1. TaS2, sheet: PW91 (remark: without LO-TO splitting) highest phonon wavenumber at q = 0 (without LO–TO splitting) 385 cm⁻¹
2. ordered W0.75Mo0.25S0.5Se1.5 in P3m1, trigonal, -1% axial strain in the [1-100] direction: PET-OMAD-S+D3(BJ) (machine-learned potential) average volume per atom 18.1 Å^3/atom
3. NiCo2Rh in P3m1, trigonal: GGA-PBE c-axis Drude plasma frequency 4.514 eV, directionally averaged resistivity–mean free path product 6.987 10⁻¹⁶ Ω m², basal-plane resistivity scaling figure of merit (ρ0λ) 6.058 10⁻¹⁶ Ω m², ρλ along the c-axis 10.08 10⁻¹⁶ Ω m²
4. Nb3Si4As2 in C222, orthorhombic: LDA (remark: doubtful: it includes the strain energy of another functional's geometry) ΔEf -0.54 eV/atom
5. ordered Ba0.5Sr0.5HfO3 in P4/mmm, tetragonal, +1.5% (110) biaxial strain, out-of-plane dimension fixed: GGA-PBEsol elastic strain energy 7.441 meV atom⁻¹, half-trace of the in-plane stress tensor (compression negative) 5.782 GPa
6. ordered In0.5Al0.5As0.5Sb0.5 in R3m, rhombohedral: PET-MAD-S 1.6 (machine-learned potential) average volume per atom 28.9 Å^3/atom
7. MgHgSe2 in R3m, -0.8% biaxial strain in the (0001) plane: vdW-DF-C09 computed direct gap Eg,dir 0.400 eV
8. Al2Cu3Ni3 in R3m, rhombohedral, P = 3 GPa: r²SCAN mean density of states in a window of roughly ±0.2 eV centred on EF 0.481 states/eV per atom